BaIn6AlGa (P4mm); DFT-PBEsol (remark: doubtful: the cell and its end members may not have kept one structure); enthalpy of mixing ΔH$_{mix}$ from the P4/mmm end members BaIn$_6$Ga$_2$ and BaIn$_6$Al$_2$ -0.019 meV per atom